Calculated properties

Calculations on SnSi6C (P-42m) (+1.2% biaxial strain in the (001) plane) with HSEsol yield a total energy per atom referenced to zero strain of 3.009 meV per atom and an average of the two in-plane principal stresses (tension taken as positive) of 2.157 GPa. With GAM, we obtain for Ag4TiTe4 (I-42m) (-4.5% biaxial strain in the (110) plane, other dimensions held) a total energy per atom referenced to zero strain of 28.70 meV per atom and an average of the two in-plane principal stresses (tension taken as positive) of -3.241 GPa. With PET-MAD-S 1.6 (machine-learned potential), we obtain for SnSi7 (R3m) (-3% biaxial strain in the (0001) plane, other dimensions held) a total energy per atom referenced to zero strain of 25.20 meV per atom and an average of the two in-plane principal stresses (tension taken as positive) of -6.595 GPa. Calculations on karelianite (vanadium trioxide) (+2.4% [0001] uniaxial strain) with SevenNet-0 (machine-learned potential) yield a total energy per atom referenced to zero strain of 2.258 meV per atom and a σ (uniaxial, tension positive) of 2.827 GPa. Calculations on Si3GeSn2 (P3m1) (biaxial ε_∥ = -2.25%, (0001) plane) with r2SCAN meta-GGA yield a total energy per atom referenced to zero strain of 13.49 meV per atom and an average of the two in-plane principal stresses (tension taken as positive) of -3.890 GPa. With PET-OMAD-S+D3(BJ) (machine-learned potential), we obtain for ordered In0.2Ga0.8P0.6Sb0.4 (R3m) (biaxial ε_∥ = -1.5%, (0001) plane) a total energy per atom referenced to zero strain of 4.542 meV per atom and an average of the two in-plane principal stresses (tension taken as positive) of -2.098 GPa. Calculations on Al3BN2P2 (P-4m2) (+0.8% biaxial strain in the (001) plane) with DFT-LDA yield a total energy per atom referenced to zero strain of 1.168 meV per atom and an average of the two in-plane principal stresses (tension taken as positive) of 1.853 GPa. Calculations on V2Ba2Se2OF2 (I4/mmm) (-0.75% [100] uniaxial strain) with SevenNet-0 (machine-learned potential) (remark: not the ground state) yield a total energy per atom referenced to zero strain of 0.243 meV per atom and a σ (uniaxial, tension positive) of -0.505 GPa. With r2SCAN meta-GGA, we obtain for cubic boron monoarsenide (F-43m) (sheared by +2.25% between the [110] and [001] axes) a total energy per atom referenced to zero strain of 3.409 meV per atom and a tangential stress of 3.540 GPa. Calculations on magnesium selenide (R3m) (+0.8% [1-100] uniaxial strain) with PET-MAD-S 1.6+D3(BJ) (machine-learned potential) yield a total energy per atom referenced to zero strain of 0.219 meV per atom and a σ (uniaxial, tension positive) of 0.365 GPa. With HSE12, we obtain for Ge4C (R3m) (+3% biaxial strain in the (0001) plane, other dimensions held) a total energy per atom referenced to zero strain of 21.76 meV per atom and an average of the two in-plane principal stresses (tension taken as positive) of 5.948 GPa. Calculations on stannite copper zinc tin selenide (biaxial ε_∥ = +2%, (110) plane) with PET-OMAD-S (machine-learned potential) yield a total energy per atom referenced to zero strain of 6.133 meV per atom and an average of the two in-plane principal stresses (tension taken as positive) of 2.122 GPa. Calculations on Mg3RbCsSiAs4 (P2) (sheared by +4.5% between the [010] and [100] axes) with DFT-LDA yield a total energy per atom referenced to zero strain of 4.527 meV per atom and a tangential stress of 1.242 GPa. Calculations on SnSi4Ge2C (Pm) (biaxial ε_∥ = +1%, (001) plane) with PET-OMAD-S (machine-learned potential) yield a total energy per atom referenced to zero strain of 1.812 meV per atom and an average of the two in-plane principal stresses (tension taken as positive) of 1.544 GPa. With MACE-MPA-0 (machine-learned potential), we obtain for magnesium zinc indium selenide (MgZn2In2Se6) (P1) (biaxial ε_∥ = +1%, (100) plane) a total energy per atom referenced to zero strain of 1.040 meV per atom and an average of the two in-plane principal stresses (tension taken as positive) of 0.598 GPa. Calculations on ordered Sn0.25Si0.75 (Cm) (biaxial ε_∥ = +1.5%, (001) plane) with r2SCAN meta-GGA yield a total energy per atom referenced to zero strain of 5.144 meV per atom and an average of the two in-plane principal stresses (tension taken as positive) of 2.303 GPa.